DFT results

Q: What does RPBE give for a neutral cadmium vacancy (V_Cd) (site 6 of 6) in monoclinic Cd3SeTe2 in Pm (24 atoms per supercell, pure elements as reference) (remark: doubtful: it includes the strain energy of another functional's geometry)?
A: The formation energy is 2.06 eV.

Task: estimate the r²SCAN result for a neutral magnesium-on-silver antisite (Mg_Ag) in cubic Mg2AgZn in Fm-3m (32 atoms per supercell, pure elements as reference) (remark: doubtful).
Answer: formation energy 0.56 eV

Q: What does PBE give for a neutral zirconium vacancy (V_Zr) in hexagonal zirconium(III) nitride (ZrN) in P6_3/mmc (in the nitrogen-rich limit, using a cell of 36 atoms) (remark: doubtful: it includes the strain energy of another functional's geometry)?
A: The formation energy is 0.59 eV.

Q: What does PET-OMat-S (machine-learned potential) give for a neutral Sr vacancy in SrAl4 in I4/mmm (25-atom cell, Sr-rich)?
A: The formation energy is 2.58 eV.

Task: estimate the MACE-MPA-0 (machine-learned potential) result for a neutral nitrogen vacancy (V_N) in anti-rutile dititanium nitride (in the titanium-rich limit, using a cell of 24 atoms).
Answer: formation energy 0.17 eV

Task: estimate the r²SCAN result for a neutral copper vacancy (V_Cu) (site 6 of 6) in trigonal Cu6SeS5 in P3m1 (36 atoms per supercell, pure elements as reference).
Answer: formation energy 0.97 eV

Task: estimate the SevenNet-l3i5 (machine-learned potential) result for a neutral zinc-on-arsenic antisite (Zn_As) (4-fold site) in tetragonal RbZn4As3 in P4/mmm (32 atoms per supercell, pure elements as reference).
Answer: formation energy 1.32 eV

Task: estimate the MACE-MPA-0 (machine-learned potential) result for a neutral Hf vacancy (site 2 of 2) in Hf3ZrO8 in Amm2 (24-atom cell, from the pure elements).
Answer: formation energy 16.28 eV